First-principles data

r²SCAN+rVV10 run on amorphous Y0.39Hf0.31Zr0.3O1.12N0.46 (remark: a learned potential made the glass) finished: harmonic cV at 100 K = 0.148 J/g·K, harmonic cV at 150 K = 0.223 J/g·K, harmonic cV at 200 K = 0.281 J/g·K, harmonic cV at 250 K = 0.322 J/g·K, harmonic cV at room temperature = 0.352 J/g·K, harmonic cV at 400 K = 0.389 J/g·K
HSE run on amorphous N40O20Si40, O interstitial, averaged over sites (remark: this method missed its lab check in oxides; a learned potential made the glass; only 1 of 6 sites gave a value) finished: ε_vert(0→+1) − E_VBM = -0.22 eV, vertical transition level (0 → +1), depth below the conduction band minimum = 5.36 eV, ε_vert(-1→0) − E_VBM = 0.46 eV, vertical transition level (-1 → 0), depth below the conduction band minimum = 4.32 eV
r²SCAN+rVV10 run on amorphous ZrO2-La2O3-Y2O3 (molar ratio 63.9:19:17) (remark: a learned potential made the glass; this method failed its lab check; its conductivities tend to be low) finished: κ at room temperature in the Allen-Feldman model = 0.852 W/mK, thermal diffusivity at room temperature = 0.364 mm²/s
r²SCAN+rVV10 run on amorphous In0.91Zn0.09O1.455 (remark: a learned potential made the glass) finished: harmonic cV at 500 K = 0.419 J/g·K, harmonic cV at 600 K = 0.430 J/g·K
HSE run on amorphous Al40O60, C interstitial (remark: this method missed its lab check; a learned potential made the glass) finished: site-to-site standard deviation of the vertical transition level (+3 → +2) relative to the valence band maximum = 1.13 eV, site-to-site standard deviation of the vertical transition level (+2 → +1) relative to the valence band maximum = 0.21 eV, site-to-site standard deviation of the vertical transition level (+1 → +2) relative to the valence band maximum = 1.07 eV, site-to-site standard deviation of the vertical transition level (0 → +1) relative to the valence band maximum = 0.63 eV, site-to-site standard deviation of the vertical transition level (-1 → 0) relative to the valence band maximum = 0.47 eV, site-to-site standard deviation of the vertical transition level (-2 → -1) relative to the valence band maximum = 0.35 eV
HSE run on amorphous Al20La20O60, vanadium on the Al site, averaged over sites (remark: this method missed its lab check; a learned potential made the glass) finished: ε_vert(+2→+1) − E_VBM = 3.20 eV, vertical transition level (+2 → +1), depth below the conduction band minimum = 2.07 eV, ε_vert(+1→+2) − E_VBM = 0.33 eV, vertical transition level (+1 → +2), depth below the conduction band minimum = 4.94 eV, ε_vert(+1→0) − E_VBM = 4.36 eV, vertical transition level (+1 → 0), depth below the conduction band minimum = 0.91 eV
r²SCAN+rVV10 run on amorphous ZnO-In2O3-Ga2O3 (21 mol% In2O3 and 18.9 mol% Ga2O3, balance ZnO) (remark: a learned potential made the glass) finished: harmonic cV at 100 K = 0.202 J/g·K, harmonic cV at 150 K = 0.290 J/g·K, harmonic cV at 200 K = 0.356 J/g·K, harmonic cV at 250 K = 0.405 J/g·K, harmonic cV at room temperature = 0.440 J/g·K, harmonic cV at 400 K = 0.483 J/g·K
r²SCAN+rVV10 run on amorphous AlN (remark: a learned potential made the glass) finished: harmonic cV at 100 K = 0.175 J/g·K, harmonic cV at 150 K = 0.347 J/g·K, harmonic cV at 200 K = 0.510 J/g·K, harmonic cV at 250 K = 0.647 J/g·K, harmonic cV at room temperature = 0.757 J/g·K, harmonic cV at 400 K = 0.909 J/g·K